| Crystal | System | Theory | Remark | Result |
|---|---|---|---|---|
| amorphous SiO2 with 4.1 Si-CH3 per nm² | reaction MoOCl4 → MoOCl4* (with its Mo=O added across a bond of the surface's Si, which opens), 1.45 nm² cell | r²SCAN+rVV10 | an unconfirmed saddle; one patch of a glass that a learned potential made; the slab may have a lower form | Bader charge of the reacting Si atom at the transition state 3.34 e; Bader charge of the reacting Mo atom at the transition state 2.42 e |
| clean β-Si₃N₄(0001) surface | etch step *NH + HBr(g) → Br (on 1 Si) + *NH-H (HBr splitting its H-Br bond; once the site has reacted with 1 HBr), 1.50 nm² cell | r²SCAN+rVV10 | the surface is metastable, as it has a lower form; charges from the smooth valence density | Bader charge of the reacting Si atom at the transition state 2.94 e; Bader charge of the reacting N atom at the transition state -1.97 e; Bader charge of the reacting Br atom at the transition state -0.23 e; Bader charge of the reacting H atom at the transition state 0.26 e |
| otherwise H-terminated 4H-SiC(0001̄) with bilayer steps | reaction C2H5* → H* + C2H4(g) (β-hydride elimination; the group's β H atom goes to the Si atom that bore the alkyl) at two neighbouring atoms of a step's edge (Si-C2H5 and Si-H), 2.62 nm² cell | r²SCAN+rVV10 | - | Bader charge of the reacting Si atom at the transition state 2.83 e; Bader charge of the reacting H atom at the transition state -0.43 e |